Calculated properties

c-BN, (S_N–V_B) defect complex, charge +1, spin 1/2, about Cs symmetry, nucleus: B with 4 N at 1.53 to 1.56 Å, 1.53 Å from the atom with the most spin, mean of 2 alike | PBEsol on HSE06 geometries (remark: may be spin-contaminated) | isotropic component of the boron-11 hyperfine interaction -10.0 MHz | dipolar hyperfine coupling T of ¹¹B (A∥ = a_iso + 2T) 1.42 MHz | nuclear quadrupole coupling constant of ¹¹B -0.24 MHz | atomic spin population (Voronoi partitioning) -0.001 electrons